Computed values

formula & case & functional & remark & O 1s BE (vs. E$_{vac}$ of the adsorbate-free surface, one-point calibration to experiment) [eV] & E$_{B}$(O 1s) − E$_{B}$(substrate O 1s) [eV] & ΔBE_initial(O 1s) vs. substrate peak [eV] & core-hole screening contribution to the O 1s BE shift relative to the substrate signal [eV] \\
\hline
α-cristobalite SiO2(101) with 4.9 single silanols per nm² & surface O atom (bonded to H and Si, and to Mg of the adsorbate; donating an H bond to Cl; level with the adsorbate-free surface's top heavy atom; one of 2 alike) beside the adsorbed product of the step Mg-O-H* + HfCl4 → Mg-O-HfCl3* + HCl (earlier: MgCp2 binds at O-H and loses Cp as CpH, then H2O replaces the grafted group's Cp with OH, releasing CpH), coverage 0.61 per nm² & r2SCAN ΔSCF on r2SCAN+rVV10 geometries & its lab check passed, but had no case like this; the product may have lower forms & 539.12 & 1.15 & 0.84 & 0.31 \\